DFT results

r2SCAN+SOC run on LaPdAuAg [R3m], (11-20) surface, 9.2 Å film (remark: doubtful: it includes the strain energy of another functional's geometry) finished: surface formation energy = 1.06 J m⁻²
HISS run on (110) Zr3PdZn2 surface [P4/mmm], thickness t = 9.4 Å (remark: doubtful: it includes the strain energy of another functional's geometry) finished: surface formation energy = 1.80 J m⁻²
r2SCAN+SOC run on (100) Ag4Zn surface [C2/m], thickness t = 9.5 Å (remark: doubtful: it includes the strain energy of another functional's geometry) finished: surface formation energy = 1.12 J m⁻²
DFT-PBEsol run on (001) Ca2GeS4 surface [Fddd], thickness t = 11.3 Å finished: surface formation energy = 0.41 J m⁻²